K3Rb3H4F2 (space group C2); GGA-PBEsol; volume per atom: 22.6 A^3/atom
Co1 Mo2 Ru4 W1 (space group C2/m, monoclinic), under 10 GPa; rSCAN; electronic DOS in a window of about ±0.2 eV centered on the Fermi energy: 0.795 states/eV per atom
Ge6Se5Te (space group C2/m), -1.5% uniaxial strain along [100]; r²SCAN; volume per atom: 23.3 A^3/atom
Al8 Cu3 Ti1 (space group C222, orthorhombic), under 12 GPa; EAM (force field) (remark: doubtful: it relaxed to a cell whose proportions differ from the given one's by over 8%); volume per atom: 14.5 A^3/atom
Co1 Pt1 (space group P4/nmm, tetragonal); GGA-PBEsol; net magnetization: 1.04 μ_B/atom [measured: Co1 Pt1 (L1_0, P4/mmm): saturation moment per atom 0.95 μB (sample only partially ordered, neutron diffraction)]
Cs1 In1 Te2 (space group Ama2, orthorhombic); r²SCAN; electron effective mass: 0.78 m_e
stibnite Sb2S3 (space group Pnma); r2SCAN+D3(BJ); electron effective mass: 0.41 m_e
Ir1 Ni3 Pt4 (space group I4/mmm, tetragonal); LDA; electronic DOS in a window of about ±0.2 eV centered on the Fermi energy: 1.738 states/eV per atom; electron spin polarization in an energy window around E_F: -25.52 %; largest single-site spin moment (m_max): 0.364 μB
Al3 Co1 Pt1 Ru1 (space group P4mm, tetragonal), biaxially strained by +3% in the (001) plane, cell otherwise fixed; GGA-PBEsol; electronic DOS in a window of about ±0.2 eV centered on the Fermi energy: 0.341 states/eV per atom; electron spin polarization in an energy window around E_F: 3.68 %; largest single-site spin moment (m_max): 0.395 μB; E(ε) − E(0): 30.23 meV/atom; average of the two in-plane principal stresses (tension taken as positive): 11.90 GPa
F5 Sc1 Sr1 (space group Immm, orthorhombic); r²SCAN (remark: doubtful); direction-averaged hole mass m_h (harmonic mean): 7.364 m_e
Cr2 Hf1 S8 Zr2 (space group C2/m, monoclinic); OFR2; net magnetization: 0.46 μ_B/atom
Au1 F6 Rb1 (space group R-3, rhombohedral), -0.5% equibiaxial strain in (0001); SevenNet-0 (machine-learned potential); E(ε) − E(0): 0.087 meV/atom; average of the two in-plane principal stresses (tension taken as positive): -0.159 GPa
Sc2MoO6 (space group I-42m); HSE; calculated lowest direct band-gap energy E_dir: 4.776 eV
La2 Lu1 O6 Y1 (space group P-3m1, trigonal); GGA-PBEsol; volume per atom: 16.4 A^3/atom
S2 Si1 Sn1 Y4 (space group I-4m2, tetragonal); r²SCAN; volume per atom: 24.6 A^3/atom
Cr2Pt3Cu (space group P4/mmm); PET-OMat-S (machine-learned potential); VRH shear modulus G: 100.8 GPa; Young's modulus (Voigt–Reuss–Hill average): 258.8 GPa; c11: 401.8 GPa; c12: 65.14 GPa; c13: 151.2 GPa; c33: 265.9 GPa